## a-InGaZnO (In:Ga:Zn = 1:3:2), Ga atom (bonded to 5 O; 3.92 Å from the defect) at an O vacancy with one H 3.6 Å away (charge -1; as H on metal; the missing O was bonded to 1 Ga and 3 Zn; the metals nearest to the vacant site are Zn at 1.2 Å, Ga at 1.6 Å, Zn at 2.4 Å, Ga at 3.0 Å and Ga at 3.5 Å)
HSE06 on r²SCAN geometries results
remark: such values missed their lab check; a learned potential made the glass; metals trap two of the electrons, and in HSE06 such forms are almost never as stable as charge +1
⁷¹Ga quadrupole coupling constant (C_Q): -12.0 MHz

## rutile SnO2 (P4_2/mnm), (In_Sn + N_O) complex, charge +3, spin 1/2, about C1 symmetry, nucleus: Sn with 6 O at 2.02 to 2.24 Å, 3.1 Å from the atom with the most spin
r²SCAN on HSE06 geometries results
spin density integrated over the atom's Voronoi cell: 0.009 electrons

## clean Ge(111)-2×2 adatom surface, reaction Al(CH3)3(g) → Al(CH3)2* + CH3* (dissociative adsorption; Al(CH3)2 goes to the Ge rest atom and CH3 to the Ge adatom) at an adatom and the nearest rest atom (bare Ge and bare Ge), 1.66 nm² cell
r²SCAN+rVV10 results
remark: not checked against measurements
E_ads of the unreacted molecule (negative = bound): -0.97 eV
energy of reaction, from isolated reactants to product: -1.25 eV

## clean RuAl(110) surface, ordered monolayer of the carboxylic acid C9H18O2 (R-COOH → RCOO* + ½ H2, R = octyl), 5.32 molecules per nm², 2 per cell
optB88-vdW on rev-vdW-DF2 geometries results
remark: this kind of calculation missed its lab check; r2SCAN+rVV10's magnetism here may be an artefact; such changes were mostly too negative; noisy by about 0.05 eV
Φ_coated − Φ_uncoated: -1.36 eV

## α-phase AlF3(11-20), reaction Al(CO)* + CO(g) → Al(CO)2* at a top Al atom (originally bonded to 5 F), 1.39 nm² cell
rev-vdW-DF2//r²SCAN+rVV10 results
remark: not checked against measurements; a state may be metastable
reaction energy ΔE for taking up the ligand: 0.11 eV

## clean NiSi(010) slab (Miller indices referred to the Pnma cell with b shortest), C atom (in C2H6Pt; bonded to 3 H and Pt) of reacted Pt(MeCp)Me3 (split into C2H6Pt (on Ni and Si), C6H7 (on Ni and Si) and CH3 (on Si)), coverage 0.89 per nm²
RPBE ΔSCF on r²SCAN+rVV10 geometries results
remark: not checked against measurements; the thin slab distorts; the surface is metastable, as it has a lower form; other products may be lower
C 1s XPS chemical shift vs. C bonded to 3 H and Pt in gas-phase (MeCp)PtMe3 (adsorbate-free surface work function added): -1.24 eV

## (101)-oriented alpha-cristobalite SiO2 with 4.9 Q3 Si-OH surface sites per nm², band of the Hf-O stretch of OH bonded to Hf (one mode per cell) at the reacting site after the step Hf-O-H* + AlMe3 → Hf-O-AlMe2* + CH4 (earlier: HfCl4 binds at O-H and loses Cl as HCl, then H2O replaces the grafted group's Cl with OH, releasing HCl (three times)), 1.6 nm² cell
r²SCAN+rVV10 results
remark: the product may have lower forms
average length of the stretching bonds: 1.976 Å
interatomic force constant along the bond axis, from the Cartesian Hessian: 18.3 eV/Å²

## ZB GaAs, Mn_Ga, charge -1, spin 5/2, about Td symmetry, nucleus: As with 4 Ga at 2.44 to 2.45 Å, 6.2 Å from the atom with the most spin, mean of 12 alike
r²SCAN on HSE06 geometries results
⁷⁵As nuclear quadrupole coupling constant: -9.83 MHz
spin density integrated over the atom's Voronoi cell: 0.008 electrons